Simulation summary

According to PBEsol+DMFT, In5CoY in P4/mmm has a largest lasting magnetic moment of any d shell in the paramagnetic regime of 0.126 μB, a largest instantaneous d-shell magnetic moment of 1.384 μB and a QP mass enhancement of 1.172.

According to PBEsol+DMFT, Sn2NiLa in Cmcm (+1.6% biaxial strain in the (001) plane) has a largest lasting magnetic moment of any d shell in the paramagnetic regime of 0.065 μB, a largest instantaneous d-shell magnetic moment of 0.957 μB and a QP mass enhancement of 1.137.

At the PBEsol+DMFT level, Mg6MnAs2 in P3 shows a largest lasting magnetic moment of any d shell in the paramagnetic regime of 3.304 μB and a largest instantaneous d-shell magnetic moment of 3.418 μB.

At the PBEsol+DMFT level, NbSr2N3 in C2/c shows a largest lasting magnetic moment of any d shell in the paramagnetic regime of 0.041 μB and a largest instantaneous d-shell magnetic moment of 1.573 μB.

At the PBEsol+DMFT level, V2Se in P4/nmm shows a largest lasting magnetic moment of any d shell in the paramagnetic regime of 0.267 μB, a largest instantaneous d-shell magnetic moment of 1.907 μB and a QP mass enhancement of 1.306.

At the PBEsol+DMFT level, Cu7ScO12 in Im-3 (-1.5% biaxial strain in the (110) plane) shows a largest lasting magnetic moment of any d shell in the paramagnetic regime of 0.152 μB, a largest instantaneous d-shell magnetic moment of 0.995 μB and a QP mass enhancement of 1.357.

According to PBEsol+DMFT, Ti4MgCaO8 in Amm2 has a largest lasting magnetic moment of any d shell in the paramagnetic regime of 0.287 μB, a largest instantaneous d-shell magnetic moment of 1.363 μB and a QP mass enhancement of 1.482.

According to PBEsol+DMFT, V2MgO5 in Cmcm (+1.2% uniaxial strain along [001]) has a largest lasting magnetic moment of any d shell in the paramagnetic regime of 1.020 μB and a largest instantaneous d-shell magnetic moment of 1.593 μB.

At the PBEsol+DMFT level, Ga2MnPb2O6 in R-3m (at 5 GPa) shows a largest lasting magnetic moment of any d shell in the paramagnetic regime of 4.744 μB and a largest instantaneous d-shell magnetic moment of 4.770 μB.

At the PBEsol+DMFT level, V2ReS6 in Cm (+1.5% uniaxial strain along [010], other dimensions held) shows a largest lasting magnetic moment of any d shell in the paramagnetic regime of 0.193 μB, a largest instantaneous d-shell magnetic moment of 1.790 μB and a QP mass enhancement of 1.162.

At the PBEsol+DMFT level, MnFe5GeGa in Amm2 (+1.5% uniaxial strain along [010], other dimensions held) shows a largest lasting magnetic moment of any d shell in the paramagnetic regime of 2.254 μB and a largest instantaneous d-shell magnetic moment of 2.819 μB.

According to PBEsol+DMFT, Ti2NiZn5 in I4/mmm has a largest lasting magnetic moment of any d shell in the paramagnetic regime of 0.433 μB, a largest instantaneous d-shell magnetic moment of 1.761 μB and a QP mass enhancement of 1.414.